Compound & System & Theory & Remark & Result \\
\hline
chlorine interstitial (Cl_i) in amorphous In-Zn oxide with In:Zn = 5:1 & site optimized at q = -1 to chloride, Cl bound to In neighbors at 2.57 Å, 2.68 Å and 2.95 Å, ε$_{F}$ at the CBM, Cl chemical potential from ½Cl$_{2}$ & HSE06 hybrid DFT & a learned potential made the glass; not checked against measurements; one site in one model & defect formation energy, q = -1 0.17 eV \\
atomic C adsorbed on Ru(0001) precovered with 5.9 CO per nm² & 1.02 nm² cell & r2SCAN+rVV10//rev-vdW-DF2 & the same calculation in rev-vdW-DF2 missed its lab check on clean surfaces & formation energy referenced to gas-phase CH$_{4}$ and H$_{2}$ 1.29 eV; change in adsorption energy relative to the clean surface (positive = weaker binding) 0.16 eV \\
ring-C6 adsorbed on Rh(111) & ring-C6: a ring of bare carbon atoms & optB88-vdW//rev-vdW-DF2 & the same calculation in rev-vdW-DF2 missed its lab check & formation energy referenced to gas-phase CH$_{4}$ and H$_{2}$ 10.61 eV \\
surface-bound SiFCH$_{3}$ on silicon-terminated NbSi$_{2}$(10-12) & - & rev-vdW-DF2 & this method missed its lab check & ΔE$_{form}$ (ref. CH$_{4}$(g), SiH$_{4}$(g), HF(g), H$_{2}$(g)) -1.49 eV \\